C$_{13}$H$_{18}$BrNO$_2$ [P$\bar{1}$] by r²SCAN+rVV10 → per-atom electron population of the occupied C(2p) states 2.8, barycentre of the filled part of the C 2p band referenced to the valence band edge E$_v$ -4.52 eV, per-atom electron population of the occupied H(1s) states 0.7, barycentre of the filled part of the H 1s band referenced to the valence band edge E$_v$ -5.21 eV, per-atom electron population of the occupied O(2p) states 4.7, barycentre of the filled part of the O 2p band referenced to the valence band edge E$_v$ -2.29 eV
Au3In2Sn [Immm] by r2SCAN → per-atom electron population of the occupied Au(5d) states 9.6, normalized first moment of the occupied Au 5d projected density of states about E$_F$ -4.78 eV, per-atom electron population of the occupied In(5s) states 1.5, normalized first moment of the occupied In 5s projected density of states about E$_F$ -5.11 eV, per-atom electron population of the occupied In(5p) states 1.8, normalized first moment of the occupied In 5p projected density of states about E$_F$ -3.74 eV
ordered W$_{0.75}$Mo$_{0.25}$TeSe [P3m1] by r²SCAN+rVV10 → per-atom electron population of the occupied Te(5p) states 4.1, barycentre of the filled part of the Te 5p band referenced to the valence band edge E$_v$ -3.36 eV, per-atom electron population of the occupied Se(4p) states 4.2, barycentre of the filled part of the Se 4p band referenced to the valence band edge E$_v$ -3.95 eV
La$_3$UO$_7$ [Cmcm] by r²SCAN+U → per-atom electron population of the occupied La(5d) states 1.1, barycentre of the filled part of the La 5d band referenced to the valence band edge E$_v$ -3.12 eV, per-atom electron population of the occupied La(4f) states 0.2, barycentre of the filled part of the La 4f band referenced to the valence band edge E$_v$ -2.10 eV, per-atom electron population of the occupied U(6d) states 1.6, barycentre of the filled part of the U 6d band referenced to the valence band edge E$_v$ -4.11 eV
La2CoNiSi4 [Amm2] by r2SCAN → per-atom electron population of the occupied La(5d) states 2.4, normalized first moment of the occupied La 5d projected density of states about E$_F$ -2.78 eV, per-atom electron population of the occupied La(4f) states 0.2, normalized first moment of the occupied La 4f projected density of states about E$_F$ -1.90 eV, per-atom electron population of the occupied Co(3d) states 8.0, normalized first moment of the occupied Co 3d projected density of states about E$_F$ -1.62 eV
C$_{12}$H$_{16}$N$_2$O$_5$ [P$\bar{1}$] by r²SCAN+rVV10 → per-atom electron population of the occupied N(2p) states 3.6, barycentre of the filled part of the N 2p band referenced to the valence band edge E$_v$ -5.94 eV
C11H7ClO3 [P-1] by r²SCAN+rVV10 → per-atom electron population of the occupied Cl(3p) states 5.1, barycentre of the filled part of the Cl 3p band referenced to the valence band edge E$_v$ -2.88 eV
GeNb$_2$O$_6$ [R3] by r2SCAN → per-atom electron population of the occupied Ge(4s) states 1.7, barycentre of the filled part of the Ge 4s band referenced to the valence band edge E$_v$ -4.64 eV, per-atom electron population of the occupied Ge(4p) states 1.1, barycentre of the filled part of the Ge 4p band referenced to the valence band edge E$_v$ -2.97 eV, per-atom electron population of the occupied Nb(4d) states 2.5, barycentre of the filled part of the Nb 4d band referenced to the valence band edge E$_v$ -4.29 eV